Calculated properties

## Ge₅Sn₇ [P3m1, #156]
PET-OMAD-S (machine-learned potential) results
remark: without LO-TO splitting
highest phonon wavenumber at q = 0 (without LO–TO splitting): 242 1/cm

## rocksalt BiSc [Fm3̄m, #225]
PBE results
near-Fermi-level density of states (DOS, window half-width ≈ 0.2 eV): 0.199 states/eV per atom
average band velocity magnitude at EF: 6.060 10⁵ m/s
Voigt–Reuss–Hill shear modulus: 31.05 GPa
VRH Young's modulus: 79.20 GPa
C11: 132.4 GPa
C12: 21.99 GPa

## vanadium tantalum niobium nitride VTaNb₂N₄ [P4/mmm, #123]
SevenNet-0 (machine-learned potential) results
minimum optical phonon frequency ω_min at the Γ point (imaginary modes negative): -202.8 1/cm

## anatase (O₂Ti), (001) biaxial strain, ε = +2%
GW (G0W0@PBE) results
calculated direct band gap: 3.821 eV
lab value: unstrained O2Ti (anatase, I41/amd): smallest direct gap 3.5 eV

## scandium lutetium oxide ScLuO₃ [P3̄m1, #164]
RPBE results
remark: doubtful: it includes the strain energy of another functional's geometry
formation enthalpy: -3.3 eV/atom

## indium copper oxide InCuO [P2/c, #13]
MACE-MPA-0 (machine-learned potential) results
remark: doubtful: it relaxed to a cell whose proportions differ from the given one's by over 8%
bulk modulus B: 36 GPa

## nickel gallium sulfide NiGa₂S₄ [C2/m, #12], uniaxially strained by +0.5% along [010]
rev-vdW-DF2 results
longest S–neighbour distance in the first coordination sphere: 2.395 Å
⟨ε⊥⟩: -0.123 %

## O₂SeZn₃ [Imm2, #44]
PBE results
V/N: 15 Å^3/atom

## Al₂CdSe₂Te₂ [C2, #5], (001) biaxial strain, ε = -3%
PBEsol results
calculated direct band gap: 1.402 eV

## AuCdSb3 [I4mm]
PBEsol results
remark: doubtful
near-Fermi-level density of states (DOS, window half-width ≈ 0.2 eV): 0.504 states/eV per atom

## Ce-Pd-Ga compound CePdGa₆ [P4/mmm, #123], (100) biaxial strain, ε = -3%
optB88-vdW results
remark: doubtful: the average over energy may be far from the value at the Fermi level itself, and can even change the other way
near-Fermi-level density of states (DOS, window half-width ≈ 0.2 eV): 0.884 states/eV per atom

## lithium fluoride LiF, uniaxially strained by +0.5% along [001]
HSE06@PBE results
calculated direct band gap: 11.01 eV
lab value: unstrained LiF (Fm-3m): band gap 13.6 eV (direct)

## ordered In₀.₅Al₀.₅N [P3m1, #156], +1.5% [0001] uniaxial strain, lateral dimensions fixed
PBEsol results
calculated VBM–CBM gap: 0.8 eV
lab value: In0.5Al0.5N (alloy, wurtzite, P63mc): optical gap 2.56 eV (film, sputtered on sapphire, degenerate n-type 10^20-10^21 cm-3, Burstein-Moss shifted)

## lithium rhenium nickel oxide Li₂ReNi₃O₈ [R3̄m, #166]
PBE+U results
maximum local spin moment: 1.650 Bohr magnetons

## ZrSi3CGe3 [Pmm2]
PET-OMAD-S (machine-learned potential) results
formation enthalpy: 0.1 eV/atom

## Pb2MgSe2Te [P-3m1]
PBEsol results
minimum optical phonon frequency ω_min at the Γ point (imaginary modes negative): 51.54 1/cm